DFT results

CuAg3Mo2Te8 [F222] by rev-vdW-DF2 -> ΔHf 0.04 eV/atom